| compound | case | functional | remark | harmonic frequency ω [cm^-1] | harmonic frequency of the deuterated isotopologue (D replacing H) [cm^-1] |
|---|---|---|---|---|---|
| α-cristobalite SiO2(101) with 4.9 single silanols per nm² | band of the Hf-Cl stretch of Cl bonded to Hf (the lower in wavenumber of 2 such; one mode per cell) at the reacting site after the step Ta-O-H* + HfCl4 → Ta-O-HfCl3* + HCl (earlier: TaCl5 binds at O-H and loses Cl as HCl, then H2O replaces the grafted group's Cl with OH, releasing HCl (four times)), 1.6 nm² cell | r²SCAN+rVV10 | such values missed their lab check in r2SCAN+rVV10; the product may have lower forms; less sure, as it couples to atoms that were held | 316 | 314 |